Simulation summary

Compound  Space group  Functional  Remark  ΔH$_{mix}$ relative to Hg$_{3}$Se$_{2}$Te (P31m) and Zn$_{3}$Se$_{2}$Te (P31m) [meV atom⁻¹]
Hg$_{3}$Zn$_{3}$Se$_{4}$Te$_{2}$  Cm, monoclinic  BEEF-vdW  doubtful: it includes the strain energy of another functional's geometry  16.93
ZnHg2Se2Te  P1  r²SCAN  -  5.678